First-principles data

We ran r²SCAN on rhombohedral CaNb2CN2 (R-3m) and found that its shear modulus is 145 GPa and its Young's modulus is 362 GPa. When hexagonal LuHf3Be4Ge3Si (P-6m2) is calculated with r²SCAN, the shear modulus is 111 GPa and the Young's modulus is 260 GPa. When rhombohedral Sc3ZrTiN5 (R3m) is calculated with r²SCAN, the shear modulus is 178 GPa and the Young's modulus is 427 GPa. When tetragonal Zn2GeS4 (I-4) is calculated with r²SCAN, the shear modulus is 31 GPa and the Young's modulus is 77 GPa.